GdCa₃Te₄ (space group R-3m), (01-18) face | DFT (r2SCAN) | work function Φ 3.05 eV
SrPtSn (space group Pnma), (210) surface | DFT (r2SCAN) | work function Φ 3.19 eV
Pr₅As₄S (space group I4/m), (0 0 1) face | DFT (r2SCAN) | work function Φ 3.29 eV
PbHg₅ (space group Pmmn), (0 1 1) face | r2SCAN+rVV10 | work function Φ 4.25 eV
Zn₄SrGe₂ (space group Cmmm), (0 1 0) face | DFT (r2SCAN) | work function Φ 2.26 eV
CsCl-type PdYb, (1 1 1) face | DFT (r2SCAN) | work function Φ 3.24 eV
Ta (space group Im-3m), (100) surface | DFT (r2SCAN) | work function Φ 3.77 eV; vs observed: work function 4.1 eV (single crystal, (100) face, recommended from several methods)
Fe₇Ge₃ (space group C2/m), (5 1 0) face | DFT (r2SCAN) | work function Φ 4.61 eV
BiBeY (space group Cmcm), (0 1 0) face | r2SCAN+rVV10 | work function Φ 4.72 eV
Al₃Ru₂ (space group P-3m1), (0001) face | DFT (r2SCAN) | work function Φ 4.69 eV
Al₆MoHf (space group P4/mmm), (1 1 2) face | DFT (r2SCAN) | work function Φ 4.27 eV
La₂Ge₂Se (space group R-3m), (01-12) face | r2SCAN+D4 | work function Φ 3.45 eV
Mg3ZnGa3 (space group C2/m), (010) surface | DFT (r2SCAN) | work function Φ 4.16 eV
Sc₇P₃ (space group P6₃mc), (10-10) face | r2SCAN+rVV10 | work function Φ 3.11 eV
Sn₂Pr₂Ca (space group P4/mbm), (2 0 1) face | DFT (r2SCAN) | work function Φ 3.43 eV
C40 TaSi2 (space group P6422), (22-43) surface | r2SCAN+rVV10 | work function Φ 4.53 eV; vs observed: TaSi2 (P6222): work function 4.71 eV (298 K)